single layer PbGeTe2 of SnS type (upper: Ge and Te, lower: Pb and Te), relaxed from a polar start
functional: r2SCAN+rVV10
remark: not checked against measurements; another form is lower than the polar one
shortest Pb-Te distance (Pb with 5 neighbors): 2.97 Å
longest Pb-Te distance (Pb with 5 neighbors): 3.32 Å
shortest Ge-Te distance (Ge with 5 neighbors): 2.74 Å
longest Ge-Te distance (Ge with 5 neighbors): 3.61 Å